{"compound": "TaZr2Se4Te2", "space_group": "P3m1", "method": "rVV10", "formation energy per atom [eV per atom]": -0.93}